Calculated properties

We ran HSE06 on hexagonal SrCu₂Ge in P6₃/mmc and found that its calculated bandgap is 0.0 eV.
We ran HSE06 on triclinic Li₂Mo₃S₄ in P1 and found that its calculated bandgap is 2.2 eV.
We ran r2SCAN on orthorhombic ZrVCo in Imma and found that its calculated bandgap is 0.0 eV.
When Ag5InSn2 in I4/mmm is calculated with HSE06, the calculated bandgap is 0.0 eV.
When monoclinic KPbCuCl₆ in C2 is calculated with HSE06, the calculated bandgap is 0.9 eV.
When cubic CeEuF₆ in Fm3̄m is calculated with HSE06, the calculated bandgap is 0.1 eV.
When rhombohedral K₄Y₃NpS₈ in R3̄m is calculated with HSE06, the calculated bandgap is 1.9 eV.
We ran HSE06 on LiCa2RuO6 in P21/c and found that its calculated bandgap is 0.9 eV.